Task: estimate the PBE result for L12 NiFe₃.
Answer: density of electronic states g(E) within roughly 0.2 eV on either side of the Fermi level 1.350 states/eV per atom, average electron speed at the Fermi level 2.664 10⁵ m/s, near-E_F spin polarization 15.53 % and largest atomic spin magnetic moment 1.858 μ_B